{"formula": "PtSeTe", "sg": "P3m1", "case": "neutral interstitial platinum (Ptᵢ), 45-atom host supercell, chemical potentials taken from the elemental phases", "xc": "mBEEF", "remark": "doubtful: it includes the strain energy of another functional's geometry", "defect formation energy [eV]": 1.00}